DFT results

Sr2CoHfO6 (strontium cobalt hafnium oxide) (P4/mmm) / r2SCAN+U / size of the Co NMR quadrupolar coupling C_Q: 96.5 MHz / frequency of the uppermost Co NQR line: 20.7 MHz / V_zz at the Hf nucleus: 28.0 ×10²¹ V/m² / EFG asymmetry (Hf): 0.00 / size of the Hf NMR quadrupolar coupling C_Q: 2282 MHz / frequency of the uppermost Hf NQR line: 489 MHz
Sr3Mn4Ge4 (strontium manganese germanide) (I-43m) / DFT-r2SCAN / size of the Mn NMR quadrupolar coupling C_Q: 20.6 MHz / frequency of the uppermost Mn NQR line: 5.52 MHz / V_zz at the Ge nucleus: -4.86 ×10²¹ V/m² / EFG asymmetry (Ge): 0.83 / size of the Ge NMR quadrupolar coupling C_Q: 23.0 MHz / frequency of the uppermost Ge NQR line: 3.62 MHz
Cu2CoBr5 (Cm) / r2SCAN+U+rVV10 / size of the Co NMR quadrupolar coupling C_Q: 10.5 MHz / frequency of the uppermost Co NQR line: 2.25 MHz
RbKSn2As2 (rubidium potassium tin arsenide) (P3m1) / r2SCAN+rVV10 / size of the K NMR quadrupolar coupling C_Q: 1.39 MHz / frequency of the uppermost K NQR line: 0.696 MHz
Mg6ZnVO8 (magnesium zinc vanadium oxide) (P4/mmm) / r2SCAN+U / size of the V NMR quadrupolar coupling C_Q: 0.815 MHz / frequency of the uppermost V NQR line: 0.175 MHz
CaMgAg6 intermetallic (Pmm2) / DFT-r2SCAN / size of the Mg NMR quadrupolar coupling C_Q: 1.14 MHz / frequency of the uppermost Mg NQR line: 0.343 MHz
SrPd2Zn4 (P42/mnm) / DFT-r2SCAN / size of the Pd NMR quadrupolar coupling C_Q: 194 MHz / frequency of the uppermost Pd NQR line: 57.1 MHz / V_zz at the Zn nucleus: 4.77 ×10²¹ V/m² / EFG asymmetry (Zn): 0.31 / size of the Zn NMR quadrupolar coupling C_Q: 14.1 MHz / frequency of the uppermost Zn NQR line: 4.14 MHz
SrDy2CuO5 (strontium dysprosium copper oxide) (Pnma) / r2SCAN+U / size of the Cu NMR quadrupolar coupling C_Q: 72.1 MHz / frequency of the uppermost Cu NQR line: 36.1 MHz
Hf2PtAl2 (P4/mbm) / DFT-r2SCAN / size of the Al NMR quadrupolar coupling C_Q: 3.17 MHz / frequency of the uppermost Al NQR line: 0.941 MHz
CaZnBi2 intermetallic (I4/mmm) / r2SCAN+rVV10 / size of the Zn NMR quadrupolar coupling C_Q: 4.35 MHz / frequency of the uppermost Zn NQR line: 1.31 MHz
Ta2GaAl (Cmcm) / DFT-r2SCAN / size of the Ga NMR quadrupolar coupling C_Q: 26.5 MHz / frequency of the uppermost Ga NQR line: 14.3 MHz / V_zz at the Al nucleus: 0.69 ×10²¹ V/m² / EFG asymmetry (Al): 0.58 / size of the Al NMR quadrupolar coupling C_Q: 2.46 MHz / frequency of the uppermost Al NQR line: 0.696 MHz
La3Mg2Zn intermetallic (Cmmm) / DFT-r2SCAN / size of the Zn NMR quadrupolar coupling C_Q: 1.92 MHz / frequency of the uppermost Zn NQR line: 0.522 MHz